Computed values

SiC (No. 216), perfect screw dislocation, Burgers vector 1/2⟨110⟩, line along ⟨110⟩, core structure: glide set, reconstructed with a double period, dipole array with cores 15 Å apart by r²SCAN (remark: this method missed its lab check; the lowest core is split in two, so its energy depends on the cell) → core energy above that of the lowest structure in r2SCAN 0.054 eV/Å
GaSb (No. 216), 90° Shockley partial, Burgers vector 1/6⟨112⟩, line along ⟨110⟩, glide plane (111), core structure: glide set, with the single-period reconstruction, dipole array with cores 21 Å apart by r²SCAN (remark: this method missed its lab check; the cell has little or no gap, so it may not be converged) → core energy above that of the lowest structure in r2SCAN (mean of the Ga and Sb cores) 0.025 eV/Å
ZnSe (No. 216), perfect 60° dislocation, Burgers vector 1/2⟨110⟩, line along ⟨110⟩, glide plane (111), core structure: glide set, with a 5/7 ring and a single period, dipole array with cores 20 Å apart by HSE06 on r2SCAN geometries (remark: the same calculation in r2SCAN missed its lab check; depends a little on where the elastic correction puts the line; the structures' cores lie at unlike spacings) → core energy above that of the lowest structure in r2SCAN (mean of the Se and Zn cores) 0.130 eV/Å
C (No. 227), perfect screw dislocation, Burgers vector 1/2⟨110⟩, line along ⟨110⟩, core structure: glide set, reconstructed with a double period, dipole array with cores 12 Å apart by r²SCAN (remark: this method missed its lab check; the lowest structure's cores lie off even spacing, which raises its energy a little) → core energy above that of the lowest structure in r2SCAN 0.183 eV/Å